First-principles data

Task: estimate the r²SCAN on HSE06 geometries result for an O_C center in C (Fd-3m) (charge -1, spin 1/2, about Cs symmetry, nucleus: C with 4 C at 1.53 to 1.55 Å, 2.34 Å from the atom with the most spin) (remark: in a test radical the isotropic part was over 25% off the all-electron value).
Answer: isotropic ¹³C hyperfine coupling constant 21.8 MHz and axial component b of the carbon-13 hyperfine tensor (A∥ = a + 2b) 2.49 MHz